Ta2CrCo (space group Fm-3m), on the lattice of Ta2CrRu / HSE06 / near-Fermi-level density of states (DOS, window half-width ≈ 0.2 eV) 0.445 states/eV per atom / spin polarization near EF 54.04 % / maximum spin magnetic moment on a single atom 1.788 μB
NRuW (space group P2/m) / r2SCAN / near-Fermi-level density of states (DOS, window half-width ≈ 0.2 eV) 0.492 states/eV per atom / intraband plasma frequency ωp (isotropic average) 4.457 eV / product of resistivity and electron mean free path, averaged over directions 11.27 10⁻¹⁶ Ω m²
NbRu3Si4 (space group R3) / optB88-vdW / near-Fermi-level density of states (DOS, window half-width ≈ 0.2 eV) 0.539 states/eV per atom
BCu2In2 (space group Immm) / r2SCAN / near-Fermi-level density of states (DOS, window half-width ≈ 0.2 eV) 0.342 states/eV per atom
C4Hf2VW (space group Pmmm) / HSE06 / near-Fermi-level density of states (DOS, window half-width ≈ 0.2 eV) 0.335 states/eV per atom
CoRbSe2 (space group I-4m2) / LDA / near-Fermi-level density of states (DOS, window half-width ≈ 0.2 eV) 0.905 states/eV per atom
MgRhRuTi (space group F-43m), in the unit cell of TiRuRhIn / r2SCAN / near-Fermi-level density of states (DOS, window half-width ≈ 0.2 eV) 0.613 states/eV per atom / Fermi velocity averaged over the Fermi surface 4.996 10⁵ m/s / intraband plasma frequency ωp (isotropic average) 5.400 eV / product of resistivity and electron mean free path, averaged over directions 9.207 10⁻¹⁶ Ω m²
Ba2Ru2RhAuB4 (space group C222) / r2SCAN / near-Fermi-level density of states (DOS, window half-width ≈ 0.2 eV) 0.187 states/eV per atom
Cu2PtNi (space group Pmmm), on the lattice of Ru2PtNi / LDA (remark: doubtful: the average over energy may be far from the value at the Fermi level itself, and can even change the other way) / near-Fermi-level density of states (DOS, window half-width ≈ 0.2 eV) 1.369 states/eV per atom
tungsten digermanide (WGe2) (space group I4/mmm), -1% (001) biaxial strain / PBEsol / near-Fermi-level density of states (DOS, window half-width ≈ 0.2 eV) 0.297 states/eV per atom / Fermi velocity averaged over the Fermi surface 4.783 10⁵ m/s / strain-induced change in total energy 4.135 meV atom⁻¹ / average in-plane stress (tensile positive) -4.466 GPa
Cu3S4Sb (space group P-43m), -2.4% strain applied along the [111] axis / PBEsol / near-Fermi-level density of states (DOS, window half-width ≈ 0.2 eV) 0.292 states/eV per atom / strain-induced change in total energy 2.887 meV atom⁻¹ / uniaxial stress σ (positive in tension) -1.995 GPa
1T-palladium ditelluride, ε = -2.25% along [0001], all other strain components zero / LDA (VWN) / near-Fermi-level density of states (DOS, window half-width ≈ 0.2 eV) 0.493 states/eV per atom / Fermi velocity averaged over the Fermi surface 6.481 10⁵ m/s